Simulation summary

1. BaBiCdNa [F$\bar{4}$3m]: DFT (LDA) m$_h$* (harmonic average over directions) 0.153 m0
2. Mg$_2$Pt$_3$Zr$_2$ [R$\bar{3}$m]: DFT-PBEsol mean atomic volume 18.8 Å^3/atom
3. CuIn$_2$MnS$_4$ [Amm2]: PBEsol+DMFT largest paramagnetic-state d-shell local moment at long times 3.890 μ_B, highest instantaneous on-site magnetic moment of the d electrons 3.958 μ_B
4. MgRu$_2$Ta [P4/mmm]: HISS+SOC calculated band-gap energy 0.00 eV
5. BiCl$_6$Rb [R$\bar{3}$m]: DFT (r2SCAN) formation energy from the elements -1.07 eV atom⁻¹
6. MnAu2Sn [Fm-3m]: DFT (r2SCAN) calculated band-gap energy 0.00 eV
7. HfMg$_4$Sc$_6$Zr [I4/mmm], +2% biaxial strain in the (001) plane, other dimensions held: hybrid DFT (HSE06) D(E) averaged from about 0.4 eV below to about 0.4 eV above E$_F$ 0.750 states/eV per atom, strain energy 7.400 meV atom⁻¹, average in-plane stress (tensile positive) 2.423 GPa
8. NpBr$_4$ (neptunium tetrabromide) [I4$_1$/amd], +2.25% biaxial strain in the (100) plane: DFT-PBEsol (remark: doubtful) calculated band-gap energy 0.00 eV
9. ordered chalcopyrite zinc tin phosphide, +1% biaxial strain in the (110) plane: DFT (r2SCAN) mean atomic volume 22.9 Å^3/atom
10. Sc3CrN4 [P2/c]: optPBE-vdW max. atomic spin moment m$_s$ 2.442 μ_B
11. Ba$_3$C [Cmme]: HISS mean atomic volume 43.6 Å^3/atom
12. Fe$_3$Ta [Pm$\bar{3}$m]: DFT-PBEsol C$_{12}$ 217.9 GPa, C$_{44}$ 140.1 GPa, max. atomic spin moment m$_s$ 1.034 μ_B, Poisson's ratio ν$_H$ in the Hill approximation 0.342, speed of sound (longitudinal, polycrystalline) 5.465 km s⁻¹, transverse wave speed c$_T$ in a polycrystalline solid 2.679 km s⁻¹
13. NiB$_2$O$_4$ (nickel metaborate) [C2/c], spins up-up-down-down: DFT-PBEsol max. atomic spin moment m$_s$ 1.583 μ_B, energy relative to the FM-initialized state -0.200 meV per Ni atom
14. Zn4AtI7 [Cm]: hybrid DFT (HSE06) (remark: doubtful) average electron effective mass 0.38 m0
15. FNiO$_3$Pb$_2$ [P4/nmm]: DFT-PBEsol (remark: doubtful) formation energy from the elements -1.21 eV atom⁻¹
16. BaCaTe$_2$ [P4/mmm], on the lattice of BaSrTe2: DFT (r2SCAN) bulk modulus 26 GPa
17. AlGa$_3$Na$_4$O$_8$ [P1], on the lattice of Cu4AlGa3O8: HSE12 calculated band-gap energy 5.92 eV
18. zircon-type bismuth vanadate, -1.6% biaxial strain in the (100) plane: hybrid DFT (HSE06) cell parameter along the c axis 6.316 angstrom, crystallographic density D$_x$ 6.402 g/cc, average distance from each atom to its closest neighbor 1.806 angstrom, min. V–1NN distance 1.698 angstrom, maximum distance from V to its first-shell neighbors 1.699 angstrom, out-of-plane strain normal to (100) 1.145 %; vs expt.: unstrained BiVO4 (dreyerite, I41/amd): density 6.25 g/cm³ (X-ray); unstrained BiVO4 (dreyerite, zircon type, I41/amd): a = 7.303, c = 6.458 Å
19. CaAl2Bi2 [P63/mmc]: hybrid DFT (HSE06) formation energy from the elements -0.33 eV atom⁻¹
20. AsCu$_3$Se$_4$ [P$\bar{4}$3m], -2% uniaxial strain along [001]: MVS calculated band-gap energy 0.00 eV; vs expt.: unstrained AsCu3Se4 (I-42m): band gap 0.88 eV (298 K)
21. GaPu [I4/mmm]: PET-OMat-S (machine-learned potential) mean atomic volume 21.8 Å^3/atom
22. Ba$_2$FeO$_6$Sc [P4/mmm], spins 120° spiral: rVV10 calculated band-gap energy 0.00 eV
23. C$_{16}$H$_{11}$ClO [P1], +0.5% biaxial strain in the (001) plane: PBEsol+D3 calculated band-gap energy 2.17 eV
24. AuBi$_2$Pt [P$\bar{3}$m1]: DFT (r2SCAN) D(E) averaged from about 0.2 eV below to about 0.2 eV above E$_F$ 0.425 states/eV per atom, mean Fermi velocity ⟨v$_F$⟩ 6.771 10⁵ m/s